(100) surface of α-PbO2-type (Pbcn) GeO2, with water at a chemical potential of -1.0 eV from a free molecule's energy at 0 K, lowest termination found
functional: r2SCAN+rVV10
remark: this method missed its lab check
surface energy: 1.20 J/m^2

the (001) surface of α-PbO2-type (Pbcn) TiO2, with water at a chemical potential of -1.5 eV from a free molecule's energy at 0 K, lowest termination found
functional: r2SCAN+rVV10
remark: not checked against measurements
surface energy: 1.55 J/m^2
water uptake per unit area: 0 H2O per nm²